Simulation summary

Within TM, Ba$_{2}$IrO$_{4}$ [I4/mmm] is found to have a DOS near E$_{F}$ (about ±0.2 eV) of 0.543 states/eV per atom.